DFT results

According to G0W0+BSE, SrLi$_{2}$S$_{2}$ (I4$_{1}$/amd) has a refractive index at 589 nm with excitons of 2.150.
In experiments on KTa0.5Nb0.5O3 (alloy), the refractive index is 2.275 (film, at 488 nm). At the HSE06+BSE level, ordered KTa$_{0.5}$Nb$_{0.5}$O$_{3}$ (Imm2) shows a binding energy of the lowest direct exciton of 0.414 eV and a refractive index at 589 nm with excitons of 2.328.
According to mBEEF, Mg$_{2}$TaN$_{3}$ (C2/c) (uniaxial strain ∥ [010]: -1.5%) has a hole mass (harmonic mean over directions) of 0.605 m_e, an energy relative to the unstrained cell of 1.184 meV/atom and a uniaxial stress, positive in tension of -1.815 GPa.
According to GW (G0W0 from PBE), Cs3Cl2Br (P-6m2) has a calculated band gap of 6.9 eV.
According to HSE06 hybrid DFT, Pd2Al (P63/mmc) has a density of states within about 0.2 eV of the Fermi level of 0.222 states/eV per atom.
At the DFT (PBEsol) level, VAsSiO (Pmma) (in the unit cell of CrAsSiO) shows a magnetic moment of 0.3 μB/atom.
According to HSE06 hybrid DFT, TlIrS₂ (P6₃/mmc) (with the lattice vectors of CsIrS₂) has an elastic constant C13 of 24.73 GPa, an elastic constant C33 of 60.93 GPa, an elastic constant C44 of 8.13 GPa, a Poisson's ratio (Hill average) of 0.306, a longitudinal speed of sound in a polycrystal of 3.099 km/s and a transverse speed of sound in a polycrystal of 1.640 km/s.
According to optB88-vdW, neptunium bismuthide (NpBi) (Fm-3m) has a magnetic moment of 2.0 μB/atom.
According to revTPSS, Cu4N (Pm-3m) (on the lattice of Co4N) has a density of states within about 0.2 eV of the Fermi level of 0.297 states/eV per atom.
At the rVV10 level, tin sesquiselenide (Sn$_{2}$Se$_{3}$) (R-3m) (in the unit cell of Sn$_{2}$Te$_{3}$) shows a mean distance to the nearest neighbour of 2.900 Å and a mean distance from the Se site to its first shell of neighbours of 2.976 Å.
At the SevenNet-l3i5 (machine-learned potential) level, CaMg$_{2}$Co (Cmcm) (remark: without LO-TO splitting) shows a highest zone-center phonon of 251 cm-1.
At the SOGGA level, ordered Ge$_{0.25}$Sn$_{0.75}$S$_{1.5}$Te$_{0.5}$ (P3m1) shows a density of states within about 0.4 eV of the Fermi level of 0.275 states/eV per atom.
According to DFT (PBEsol), ordered Zn$_{0.5}$Mg$_{0.5}$Se (Cm) (Pm ordered phase) has a volume of 24 Å³/atom.
According to PET-OMat-S (machine-learned potential), Y$_{2}$Mn$_{3}$NiSi$_{4}$ (P-4m2) has a bulk modulus of 134 GPa.
According to r2SCAN+D4, ordered Bi$_{2}$Se$_{1.5}$Te$_{1.5}$ (R3m) (uniaxial strain ∥ [11-20]: +2.4%) has a calculated band gap of 0.4 eV.
At the MS1 level, Sc$_{4}$P$_{2}$SbAsO$_{16}$ (Immm) (uniaxial strain ∥ [010]: +2.4%) shows a median energy of the optical transitions of 9.112 eV.
At the DFT-LDA level, Bi4SeTe5 (Imm2) (remark: doubtful: it includes the strain energy of another functional's geometry) shows a formation energy of -0.1 eV/atom.
According to DFT (PBEsol), Ta$_{2}$Co$_{8}$NiGa (P3m1) has a formation energy of -0.1 eV/atom.
At the GAM level, ZrMoSi (Pnma) (-1% (100) biaxial strain) shows a volume of 16 Å³/atom.
According to r2SCAN meta-GGA, nickel ditelluride (NiTe$_{2}$) (P6$_{3}$/mmc) (remark: doubtful: it includes the strain energy of another functional's geometry) has an energy relative to the R-3m structure of 89.36 meV/atom.
At the GFN1-xTB (tight binding) level, RuRh8 (I4/mmm) (+2% biaxial strain in the (001) plane) shows a volume of 15 Å³/atom.
Experiment gives P (white (cubic), I-43m) a density of 1.82 g/cm³. At the r2SCAN+D3(BJ) level, phosphorus (P) (Pm-3m) shows a density of 3.640 g/cm³, a mean distance to the nearest neighbour of 2.418 Å, a lattice constant a of 2.418 Å and a mean distance from the P site to its first shell of neighbours of 2.418 Å.
At the DFT (PBEsol) level, Ag$_{2}$CdSiS$_{3}$Te (Cm) (+0.8% (001) biaxial strain) shows a volume of 23 Å³/atom.
According to HISS, Ni8As2P (C2/m) (+1.6% biaxial strain in the (001) plane) has a density of states within about 0.4 eV of the Fermi level of 0.282 states/eV per atom.
According to DFT (PBEsol), ordered ZnSe$_{0.625}$S$_{0.125}$Te$_{0.25}$ (F222) has a density of states within about 0.4 eV of the Fermi level of 0.319 states/eV per atom.
At the DFT-LDA level, MnFe$_{3}$PdNi (Pm) (remark: doubtful: it includes the strain energy of another functional's geometry) shows a formation energy of 0.1 eV/atom.
According to DFT-LDA, AgSn$_{2}$Sb (R-3m) (-0.5% (0001) biaxial strain) has a density of states within about 0.2 eV of the Fermi level of 0.414 states/eV per atom, a mean Fermi velocity of 9.724 10⁵ m/s, an energy relative to the unstrained cell of 0.223 meV/atom and a mean in-plane stress, positive in tension of -0.202 GPa.
At the DFT-LDA level, Hf$_{2}$Cu$_{6}$C (Fm-3m) (remark: doubtful: it includes the strain energy of another functional's geometry) shows a formation energy of 0.3 eV/atom.
According to PBEsol+DMFT, Sc$_{4}$CoAg$_{3}$ (P4/mmm) (under uniaxial strain of +3.6% in the [001] direction, other dimensions fixed) has a largest lasting moment of a d shell in the paramagnet of 0.372 μB, a largest instantaneous moment of a d shell of 1.473 μB and a mass enhancement of the quasiparticles of 1.171.
At the HSE06 hybrid DFT level, ordered Ga$_{0.2}$Al$_{0.8}$P$_{0.4}$As$_{0.6}$ (R3m) (strained +1.8% in shear between [11-20] and [0001]) shows a mean distance to the nearest neighbour of 2.402 Å, a shortest distance from P to its first shell of neighbours of 2.369 Å and a longest distance from P to its first shell of neighbours of 2.406 Å.
At the DFT (PBEsol) level, CoPd2PtTe6 (R-3) shows a volume of 22 Å³/atom.
At the MACE-MPA-0 (machine-learned potential) level, NiPtGe$_{4}$ (P2$_{1}$2$_{1}$2) shows a volume of 17 Å³/atom.